Calculated properties

| crystal | system | method | isotropic ¹¹B hyperfine coupling constant [MHz] | dipolar hyperfine coupling T of ¹¹B (A∥ = a_iso + 2T) [MHz] | ¹¹B quadrupolar coupling constant C_Q [MHz] | atomic spin population (Voronoi partitioning) [electrons] |
|---|---|---|---|---|---|---|
| hexagonal BN | V_N-Si_B, at the measured lattice, charge -1, spin 1/2, about C2 symmetry, nucleus: B with 2 N at 1.43 to 1.48 Å and 1 Si at 1.96 Å, 1.96 Å from the atom with the most spin, mean of 2 alike | DD-PBE0 on HSE06 geometries | 26.4 | 12.1 | 3.77 | 0.157 |